Formula & Symmetry & System & experimental value & Method & Result \\
\hline
tetragonal MgIn$_2$Te$_4$ (magnesium indium telluride) & I$\bar{4}$ & - & MgIn2Te4 (β-Cu2HgI4 type, I-42m): density = 5.39 g/cm³ & PBEsol & density 5.25 g/cm³; signed distance to the hull of all other phases (positive above) -7 meV atom⁻¹ \\
CuAu7(SeO3)8 & P-1 & - & - & optB86b-vdW & density 6.55 g/cm³; signed distance to the hull of all other phases (positive above) 47 meV atom⁻¹ \\
orthorhombic Zn$_4$Ir$_2$Ni$_3$GeSb & Cmmm & - & - & r2SCAN & modulus of elasticity in shear 38 GPa; Young's modulus of elasticity 93 GPa \\
monoclinic HfI$_4$ (hafnium iodide) & C2/c & Te on the I site & - & r2SCAN+rVV10, against HSE06's band edges & deepest defect energy level (above the VBM or below the CBM, whichever is closer) 1.25 eV; donor CTL below the CB minimum 2.16 eV; dopant acceptor ionization energy E$_A$ − E$_V$ 1.25 eV \\